Ru5Rh (space group C2/m), -2.4% biaxial strain in the (001) plane
functional: r2SCAN
average DOS within approximately ±0.4 eV of the Fermi level: 0.815 states/eV per atom
average in-plane normal stress (+ tensile, − compressive): -16.99 GPa

Nb2V2Pt (space group #6), Pm-type order, 52% pairs of dissimilar atoms
functional: LDA
average DOS within approximately ±0.4 eV of the Fermi level: 1.135 states/eV per atom

VSn2PtS8 (space group P2/m)
functional: r2SCAN+rVV10
average DOS within approximately ±0.4 eV of the Fermi level: 0.277 states/eV per atom
near-E_F spin polarization: 55.34 %
largest atomic spin magnetic moment: 1.300 μ_B

ordered CdS0.75Te0.25 (space group #15)
functional: r2SCAN
average DOS within approximately ±0.4 eV of the Fermi level: 0.145 states/eV per atom

La3PtPd8 (space group #166)
functional: HSE06
average DOS within approximately ±0.4 eV of the Fermi level: 0.351 states/eV per atom

Sn3Ge2Si (space group #156), +1.5% (0001) biaxial strain
functional: rMS-RPBEl
average DOS within approximately ±0.4 eV of the Fermi level: 0.120 states/eV per atom

VTeSe (space group #164), same cell size and shape as SnTeSe
functional: rev-vdW-DF2
average DOS within approximately ±0.4 eV of the Fermi level: 1.154 states/eV per atom
near-E_F spin polarization: 68.59 %
largest atomic spin magnetic moment: 1.634 μ_B

ordered Sc2GeTe0.25Se0.75 (space group #166), same cell size and shape as Sc8Si4TeSe3
functional: WC
average DOS within approximately ±0.4 eV of the Fermi level: 0.257 states/eV per atom